Simulation summary

Task: estimate the ωB97M-V/C-PCM//B3LYP-D4 result for the aqueous cleavage of the In-O bond of In(OH)2(H2O)-OGa(OH)2(H2O) (a cluster model of an oxide of In, Ga, Zn or Sn, such as IGZO or ITO) by HF with H3O⁺ (microsolvated by 3 additional H2O, c(preassociated etchant) = 1 mol/L, entering ligand first adds to the metal center) (remark: this method missed its lab check; the change with temperature is unreliable; the metal has fewer neighbors than in many solids, so may react far more easily than its film; the metal may hold too few waters; ωB97M-V's barriers on metals are below measured ones; forms with a further bridge, which can be much lower, were left out).
Answer: log10 k (Eyring, per bond, k in s⁻¹, 80 °C, 1 M preassociated etchant) 6.6